First-principles data

With DFT-PBE, we obtain for ErCoGa5 (P4/mmm) a total magnetic moment per atom of 0.35 μB per atom. With DFT (LDA), we obtain for AlBNAs (P3m1) (remark: doubtful) a D(E) averaged from about 0.2 eV below to about 0.2 eV above E_F of 0.124 states/eV per atom.